First-principles data

At the PBEsol on HSE06 geometries level, Au on Si's site in α-quartz SiO2 [P3221] (charge +1, spin 1, about C1 symmetry, nucleus: O with 2 Si at 1.60 to 1.62 Å, 4.21 Å from the atom with the most spin) shows an isotropic part of the ¹⁷O hyperfine tensor of -0.32 MHz, an axial component of the ¹⁷O hyperfine tensor, (A∥ − A_iso)/2 of -4.18 MHz, a CQ(¹⁷O) of -4.46 MHz and a spin density integrated over the atom's Voronoi cell of 0.050 electrons.